First-principles data

compound & symmetry & case & theory & remark & calculated energy band gap [eV] \\
\hline
Mg2 Mn5 Se2 Te5 & R3m, no. 160 & - & HSE06 hybrid DFT & not the ground state & 1.4 \\
KInAg$_2$F$_4$ (potassium indium silver fluoride) & Pm, no. 6 & - & r2SCAN meta-GGA & - & 0.0 \\
SnWS$_4$ (tin tungsten sulfide) & P$\bar{6}$m2, no. 187 & - & HSE06+D3(BJ) & - & 0.4 \\
Bi1 Br5 Cl1 In1 Rb2 & P1, no. 1 & - & CAM-B3LYP & - & 5.2 \\
InNbO4 & P2/c & - & HSE06 hybrid DFT & - & 4.8 \\
Pt$_4$Ni intermetallic & C2/m, no. 12 & - & DFT (PBEsol) & - & 0.0 \\
Cd1 Cu2 S2 Si1 Te2 & Fmm2, no. 42 & at 2 GPa & GW (G₀W₀@r2SCAN) & - & 1.1 \\
Au$_3$NbTe$_4$ (gold niobium telluride) & P$\bar{4}$3m, no. 215 & -3% biaxial strain in the (110) plane & r2SCAN0 & - & 2.2 \\
Co1 Ge1 Ni1 Si3 & R3m, no. 160 & - & HSE06 hybrid DFT & - & 0.0 \\
NbV2Al3 & C2/m & - & r2SCAN-L & - & 0.0 \\
Al1 N2 Nb4 Si1 & P$\bar{6}$m2, no. 187 & - & DFT (PBEsol) & - & 0.0 \\
Hf$_2$InN (hafnium indium nitride) & R3m, no. 160 & - & HSE12s+SOC & - & 0.0 \\
IrAsTe & P213 & - & HSE06 hybrid DFT & - & 1.5 \\
Cd6 S3 Se1 Te2 & C2, no. 5 & - & CAM-B3LYP & - & 4.1 \\
BaMgPd$_2$Cd$_2$ intermetallic & P$\bar{3}$m1, no. 164 & - & rSCAN & - & 0.0 \\
C2 Nb4 Si1 Zn1 & P$\bar{6}$m2, no. 187 & on the lattice of Nb4ZnAlC2 & HSEsol & - & 0.0 \\
Ag2PtPd & P4/mmm & - & HSEsol & - & 0.0 \\
Fe$_5$Al$_4$Si (iron aluminum silicide) & P4/mmm, no. 123 & -3% biaxial strain in the (110) plane & HSE06 hybrid DFT & doubtful: the cell isn't fully relaxed & 0.0 \\
Al1 Ga1 In1 P2 Sb1 & Cm, no. 8 & - & OFR2 & - & 0.0 \\
Cs1 Na1 O4 Se1 & I$\bar{4}$, no. 82 & - & HSE06 hybrid DFT & - & 5.8 \\
I8BrCl3 & P1 & - & HSE06+D3(BJ) & - & 2.2 \\
Pt2AuMg3 & P4/mmm & at 3 GPa & HSE06 hybrid DFT & - & 0.0 \\
SrCa$_2$Zr$_3$N$_6$ (strontium calcium zirconium nitride) & C2/m, no. 12 & - & WC & - & 0.4 \\
Co4 Ge3 Si1 V4 & P$\bar{4}$3m, no. 215 & at 16 GPa & evGW0@PBEsol & - & 1.0 \\